DFT results

Sb₄Te₃ in R-3m, #166, Ru in dilute solid solution by r2SCAN+rVV10 (remark: it replaces Sb; with a chemical potential of 0.0 eV for the replaced atom) -> solution enthalpy referenced to the pure solute element 0.20 eV
Sn₅Li₂ in P4/mbm, #127, (100)-oriented surface, Sn-terminated, with Li beneath by r2SCAN -> electron work function 3.98 eV
SrZr₄P₆O₂₄ in R-3, #148, substitutional Cl on the O site, Wyckoff position 18f (0.06, 0.22, 0.4) by r2SCAN with HSE06 band edges -> ε(+/−) − Ev 4.24 eV, Ec − ε(+/−) 2.18 eV
Fe₂DyGe₂ in I4/mmm, #139, (001)-oriented surface, terminated by half a layer of Dy, with Ge beneath by r2SCAN -> surface energy per unit area 1.64 J m-2
tetragonal rutile SnO₂, In-F pair (In_Sn–F_O) by HSE06 -> total spin moment for q = +1 1 μ_B, total spin moment for q = 0 0 μ_B
GaP, diffusion of interstitial Al, q=+1 by r2SCAN -> Em (3D) 1.33 eV
Ga₂SrO₄ in P2₁, #4, O interstitial by HSE06 (remark: further charges may be stable) -> ε(2+/+) − Ev 0.77 eV, Ec − ε(2+/+) 4.04 eV, ε(+/0) − Ev 1.48 eV, donor ionization energy (+/0) 3.33 eV, ε(0/2−) − Ev 3.00 eV, Ec − ε(0/2−) 1.81 eV
Sn₂TeS₃ in C2/m, #12, substitutional N on the S site, site multiplicity 4, Wyckoff letter i, coordinates 0.03, 0, 0.83 by r2SCAN+rVV10 with HSE06 band edges -> ε(+/−) − Ev 0.68 eV, Ec − ε(+/−) 0.38 eV
TaAgO₃ in R-3c, #167, Ag vacancy, reservoirs: phases into which the host would decompose by r2SCAN with HSE06 band edges (remark: further charges may be stable) -> defect formation energy of the -1 charge state for EF at the valence band edge 1.63 eV
AgP₂ in P2₁/c, #14, (100)-oriented surface, Ag-terminated, with P beneath, from the bulk band edges by r2SCAN -> electron affinity χ 3.03 eV
MgCdSi2P4 in I-4, Si vacancy, site 2d at 0 0.5 0.75 by r2SCAN with HSE06 band edges (remark: further charges may be stable) -> zero-phonon line (ZPL) for electron capture at q = +1 1.19 eV, reorganisation energy λ for electron capture by a centre of charge +1 0.58 eV, average phonon energy for electron capture in charge state +1 26 meV, S (Huang–Rhys, lower bound) for e⁻ capture at q = +1 22.7, classical ΔEb for nonradiative electron capture at charge +1 0.16 eV, emission maximum assuming radiative electron capture by a center of charge +1 0.60 eV
Nb2GaC in R3m, (01-12) surface, ending in Ga over Nb and, on the other side, ending in Nb over C, Nb and Ga by r2SCAN -> mean specific surface energy 2.07 J m-2, mean tensile surface stress averaged over in-plane directions 1.0 N/m
BaPO₃F in P2₁/c, #14, (100)-oriented surface, Ba-terminated, with O beneath, from the bulk band edges by r2SCAN -> electron affinity χ -0.35 eV
corundum (Al₂O₃), substitutional Ga on the Al site by HSE06 -> metastable acceptor ionization energy (0/−) 7.80 eV, metastable Ec − ε(0/−) 0.31 eV
monoclinic ZrO2 in P21/c, C on O's site next to C on O's site by PBE0 (remark: C_O–C_O(+6) may not be converged; a level of C_O–C_O may be missing) -> ε(6+/4+) − Ev 2.10 eV
zinc-blende InP in F-43m, N on P's site next to a vacancy of In by r2SCAN (remark: the host may rearrange around N_P–v_In(+5); N_P–v_In(+3) can rearrange into a lower defect; the host may rearrange around N_P–v_In(+3); N_P–v_In can rearrange into a lower defect; at or just beyond a band edge in HSE06) -> ε(5+/3+) − Ev -0.32 eV
BiAsN in Cm, #8, (001)-oriented surface, N-terminated, with N beneath, from the bulk band edges by r2SCAN+rVV10 -> electron affinity χ 3.41 eV
anti-CdI2-type Ti2O in P-3m1, (10-10) surface, ending in Ti over Ti by r2SCAN -> electron work function 3.71 eV
Ga₂Ag₂TeSe₃ in C2, #5, substitutional Fe on the Ga site by r2SCAN+rVV10 with HSE06 band edges -> acceptor ionization energy (0/−) 0.95 eV, Ec − ε(0/−) 0.42 eV
WS1.487O0.513 in R3m, random alloy by r2SCAN+rVV10 -> average nearest-neighbor distance d(W–S) 2.40 Å, average nearest-neighbor distance d(W–O) 2.06 Å
K2LiAlH6 in R-3m, Li on Al's site, site 3a at 0 0 0, in equilibrium with the phases into which the crystal would decompose by r2SCAN with HSE06 band edges (remark: further charges may be stable) -> formation energy with the Fermi level at midgap 2.32 eV
HfS₂ in P6₃/mmc, #194, substitutional Sc on the Hf site by r2SCAN+rVV10 with HSE06 band edges (remark: further charges may be stable) -> number of unpaired electrons (q = 0) 1, number of unpaired electrons (q = -1) 0.00
BaP₈ in P-1, #2, (010)-oriented surface, P-terminated, with BaP₂ beneath by r2SCAN -> surface energy per unit area 0.66 J m-2
zinc-blende SiGe in F-43m, #216, vacancy-As pair (V_Si–As_Si), long-range-ordered alloy by r2SCAN (remark: As_Si–v_Si(0) can rearrange into a lower defect; As_Si–v_Si(-1) can rearrange into a lower defect) -> acceptor ionization energy (0/−) 0.30 eV